{"formula": "K2HgF2", "sg": "I4/mmm", "xc": "G0W0@r2SCAN, before the exciton", "calculated band gap by G0W0, before the exciton [eV]": 2.76}
{"formula": "antiperovskite Li3HSe", "xc": "G0W0@r2SCAN, before the exciton", "calculated band gap by G0W0, before the exciton [eV]": 5.45}